Calculated properties

r2SCAN ΔSCF run on α-Ge, O–S defect pair (O(i)–S(Ge)), at the measured lattice, charge 0, atom: S with 3 Ge at 2.32 to 2.41 Å and 1 O at 2.91 Å, part of the defect (remark: such values missed their lab check, which had only other elements; one k-point can split like atoms by about 0.3 eV) finished: S 2p binding energy minus that of sulfur substituting for germanium in charge state 0 = -0.12 eV, S 2p initial-state CLS vs. S_Ge (q = 0) = -0.21 eV, final-state contribution to the S 2p core-level shift relative to S on the Ge site in charge state 0 = 0.09 eV
HSE06 ΔSCF on r2SCAN geometries run on Si-I, Sn–S defect pair (Sn(Si)–S(Si)), charge +2, atom: S with 3 Si at 2.38 to 2.39 Å and 1 Sn at 2.69 Å, part of the defect (remark: such values missed their lab check, which had only other elements; one k-point can split like atoms by about 0.3 eV; less sure, as charge may have moved towards the hole) finished: S 2p binding energy minus that of sulfur substituting for silicon in charge state 0 = 1.30 eV
HSE06 ΔSCF on r2SCAN geometries run on wurtzite ZnO in P63mc, S on O's site next to S on O's site, charge +2, atom: S with 1 S at 2.16 Å and 4 Zn at 2.33 to 2.74 Å, part of the defect (remark: such values missed their lab check, which had only other elements) finished: S 2p binding energy minus that of sulfur substituting for oxygen in charge state 0 = 2.71 eV
PBEsol ΔSCF on r2SCAN geometries run on β-Ga2O3, H–S defect pair (H(i)–S(O)), charge +1, on the O site with 3 Ga at 1.84 to 1.94 Å, atom: S with 3 Ga at 2.19 to 2.30 Å and 1 O at 2.83 Å, part of the defect (remark: such values missed their lab check, which had only other elements) finished: S 2p binding energy minus that of sulfur substituting for oxygen in charge state 0 = 0.42 eV
HSE06 ΔSCF on r2SCAN geometries run on alpha-quartz SiO2 in No. 154, S–C defect pair (S(O)–C(Si)), charge 0, atom: S with 1 C at 1.86 Å and 1 Si at 2.09 Å, part of the defect (remark: such values missed their lab check, which had only other elements) finished: S 2p binding energy minus that of sulfur substituting for oxygen in charge state 0 = 0.20 eV